{"formula": "initially bare monoclinic ZrO2(-111), then modified (O replaced by 2 Cl: 0.8 per nm²)", "case": "recoil ejection of Cl from the surface, kick along the outward normal to the Cl atom, which has 2 Cl-Zr bonds to the surface and lies 0.16 Å below the highest atom, 1.33 nm² cell at 0 K", "xc": "r2SCAN molecular dynamics", "remark": "not checked against measurements; it probably comes clear as an ion, and the cost of making it neutral is counted", "threshold recoil energy [eV]": 6.19, "ratio of the threshold recoil energy to the frozen-atom removal energy": 1.13}
{"formula": "bare bixbyite In2O3(111)", "case": "recoil ejection of In from the surface, outward normal impulse on the indium atom, bound to the surface via 5 oxygen neighbors and recessed 0.87 Å from the highest atom, 1.78 nm² simulation cell at 0 K", "xc": "r2SCAN molecular dynamics", "remark": "not checked against measurements; it probably comes clear as an ion, and the cost of making it neutral is counted", "threshold recoil energy [eV]": 15.3, "ratio of the threshold recoil energy to the frozen-atom removal energy": 1.28}